Calculated properties

Crystal & System & Method & ¹⁷O A-tensor eigenvalue of smallest magnitude [MHz] & Principal component of A(¹⁷O) with the second-largest magnitude [MHz] & ¹⁷O principal hyperfine coupling constant (largest in magnitude) [MHz] & Core-polarization contribution to the ¹⁷O isotropic hyperfine coupling constant [MHz] \\
\hline
monoclinic HfO2 & Zr_Hf–Y_Hf pair, charge +1, spin 1, about C1 symmetry, nucleus: O with 2 Hf at 2.15 to 2.17 Å and 1 Y at 2.37 Å, with the most spin & HSE06 & 37.5 & 38.1 & -142 & 50.9 \\